r2SCAN+rVV10 predicts that an unsupported (201) nanosheet comprising 8 cationic layers of antipolar Pbca-ZrO2 (indices for (a, b, c) = (10.1, 5.3, 5.1) Å, 3 H2O(ads) per 75 Å² on each side) (remark: not checked against measurements) has a ⟨q_Bader⟩ of cations in cation layer 1 (surface layer = 1, average of both faces) of 2.64 e, a ⟨q_Bader⟩ of cations in cation layer 2 (surface layer = 1, average of both faces) of 2.68 e, a ⟨q_Bader⟩ of cations in cation layer 3 (surface layer = 1, average of both faces) of 2.68 e and a ⟨q_Bader⟩ of cations in cation layer 4 (surface layer = 1, average of both faces) of 2.68 e. r2SCAN+rVV10 gives an isolated slab with 8 metal-atom layers built from bulk ferroelectric Pca21 Hf0.5Zr0.5O2 in the (011) orientation (adsorbate-free, polar axis c, Hf and Zr ordered in alternate layers, +/− faces defined by the as-cleaved polarization) (remark: not checked against measurements; the film left that phase as it relaxed, and what it became depends on the search) a mean cation q_Bader (cation layer 1 from the +P face) of 2.61 e, a mean cation q_Bader (cation layer 2 from the +P face) of 2.64 e, a mean cation q_Bader (cation layer 3 from the +P face) of 2.65 e, a mean cation q_Bader (cation layer 4 from the +P face) of 2.66 e, a mean cation q_Bader (cation layer 5 from the +P face) of 2.66 e and a mean cation q_Bader (cation layer 6 from the +P face) of 2.65 e. r2SCAN+rVV10 gives a free-standing (001) film of 6 cation layers cut from polar orthorhombic (Pca21) HfO2 (polar axis c, 1×2 cell, with 1 × (F⁻ added on the positive face and O replaced by F on the negative face) per 52 Å² cell) (remark: not checked against measurements) a mean cation q_Bader (cation layer 1 from the +P face) of 2.60 e, a mean cation q_Bader (cation layer 2 from the +P face) of 2.65 e, a mean cation q_Bader (cation layer 3 from the +P face) of 2.65 e, a mean cation q_Bader (cation layer 4 from the +P face) of 2.66 e, a mean cation q_Bader (cation layer 5 from the +P face) of 2.67 e and a mean cation q_Bader (cation layer 6 from the +P face) of 2.60 e. r2SCAN+rVV10 gives a free-standing (100) film of 6 cation layers cut from α-PbO2-type (Pbcn) TiO2 (indexed on a 4.5 × 5.5 × 4.9 Å cell, bare) (remark: not checked against measurements) a ⟨q_Bader⟩ of cations in cation layer 1 (surface layer = 1, average of both faces) of 2.24 e, a ⟨q_Bader⟩ of cations in cation layer 2 (surface layer = 1, average of both faces) of 2.35 e and a ⟨q_Bader⟩ of cations in cation layer 3 (surface layer = 1, average of both faces) of 2.35 e.